crystal, symmetry, system, method, remark, highest stable charge [e], lowest stable charge [e]
YAG (Y3Al5O12), Ia-3d, "C on Al's site, on the 24d site with 4 O neighbours at a mean 1.77 Å", DD-RSH-CAM, a further charge may be stable; this method missed its lab check, 1, -1